First-principles data

TASK on r2SCAN+rVV10 geometries predicts that a shorted MIM capacitor with a wurtzite Al$_{0.67}$Sc$_{0.33}$N(0001) dielectric and Mo(110) electrodes (8 cation planes thick, ordered alloy with zigzag chains of the rarer cation, bcc Mo strained to fit the film, abrupt single-domain model, with Ru in place of the metal of the electrode's first plane at its top interface, polarized away from the top interface) (remark: not checked against measurements; an electrode reconstructed) has a top-interface electron Schottky barrier shift with respect to the unmodified interface of 0.61 eV.
RPBE on r2SCAN+rVV10 geometries predicts that (001)-oriented polar orthorhombic Hf$_{0.5}$Zr$_{0.5}$O$_2$ (space group Pca2_1) between short-circuited titanium-terminated TiN(111) electrodes (film 8 cation planes thick, ordered alloy, rock-salt TiN strained in-plane to the film, abrupt one-domain model, polarization measured against cubic fluorite, Pt-for-metal substitution in the electrode's first plane at the top interface, polarization away from the top interface) (remark: not checked against measurements; an electrode reconstructed; the film became distorted at an interface; the reference film became distorted at an interface) has a top-interface electron Schottky barrier shift with respect to the unmodified interface of 1.54 eV.
r2SCAN+rVV10 gives a shorted parallel-plate capacitor made of (0001)-oriented WZ Al$_{0.67}$Sc$_{0.33}$N and (111)-oriented, titanium-terminated TiN electrodes (8 cation monolayers, minority cation in zigzag chains, rock-salt TiN adapted to the film's in-plane lattice, sharp single-domain model, top contact with its interfacial metal plane replaced by Mo, polarization pointing from the top interface toward the bottom) (remark: not checked against measurements; the electrode is strained by up to 5.6%; an electrode reconstructed) a top-interface electron Schottky barrier shift with respect to the unmodified interface of 0.14 eV.
r2SCAN+rVV10 predicts that (111)-oriented polar orthorhombic Hf$_{0.5}$Zr$_{0.5}$O$_2$ (space group Pca2_1) between short-circuited (0001)-oriented ruthenium electrodes (6 cation planes thick, ordered alloy, hcp Ru strained to fit the film, abrupt single-domain model, polarization relative to cubic fluorite, Al replacing the metal in the top electrode's first plane, P pointing toward the top interface) (remark: not checked against measurements) has a top-interface electron Schottky barrier shift with respect to the unmodified interface of -0.63 eV.